Compound; Symmetry; System; Theory; Result
orthorhombic BeGa₂O₄ (beryllium gallium oxide); Pnma; -; r2SCAN+U; relative weight of four-phonon processes in the scattering of heat-conducting phonons at 300 K (r2SCAN+U Boltzmann transport) 5.0 %
tetragonal Hf₃Se₂ (hafnium selenide); I4/mmm; -; the bands' velocities (r2SCAN, with PBEsol's spin-orbit correction); ħω_p (r2SCAN, incl. any SOC correction) 3.51 eV
Sc3Co2In4; P-6; -; r2SCAN+DMFT at 600 K with a fixed double counting; change in resistivity ρ on lowering the assumed scattering rate from Γ to Γ/10 75 %
Ni5Ge; Cmmm; -; DFT (r2SCAN); "calculated density 9.31 g/cm3; formation energy ΔE_cp relative to the most competing phases 35 meV/atom; cohesive energy per atom 4.65 eV per atom; N(E_F) 0.83 per eV per atom"
tetragonal LiZn₂GaS₄ (lithium zinc gallium sulfide); I-42m; -; hybrid DFT (HSE06); computed E_g (direct) 3.75 eV
tetragonal CdSiP₂; I-42d; temperature: 300, mass of: Si, mass: 118.7; Boltzmann equation in r2SCAN+rVV10, with Si's mass set to 118.7; "r2SCAN Boltzmann-transport lattice thermal conductivity κ_lat at 300 K, averaged over x, y and z, with the mass of one element artificially changed 18.31 W/mK; lattice thermal conductivity along the most conductive direction at 300 K (BTE, r2SCAN, atomic mass of one element changed) 18.46 W/mK; minimum over directions of the lattice thermal conductivity κ_l at 300 K from r2SCAN Boltzmann transport with mass substitution on one element 18.03 W/mK; κ_L,max/κ_L,min at 300 K (r²SCAN, BTE, mass of one element modified) 1.02; orientationally averaged lattice thermal conductivity κ_l at 300 K with monoisotopic elements and mass substitution on one species (Peierls–Boltzmann equation, r2SCAN) 19.00 W/mK; mean phonon Γ/ω at 300 K (r2SCAN BTE, atomic mass of one species altered) 0.51 %"
hexagonal BaSn₃O₄ (barium tin oxide); P-62c; (11-20) face; r2SCAN+rVV10; surface energy γ 0.61 J/m²
trigonal Na₂Sn₄O₉ (sodium tin oxide); P-3c1; -; hybrid DFT (HSE06); computed E_g (direct) 3.53 eV